First-principles data

Compound; Symmetry; Theory; Remark; Maximum zone-center phonon frequency (no LO-TO splitting) [cm⁻¹]
tetragonal InAuRa2O4; P4/mmm, no. 123; HSE06 hybrid DFT; without LO-TO splitting; 643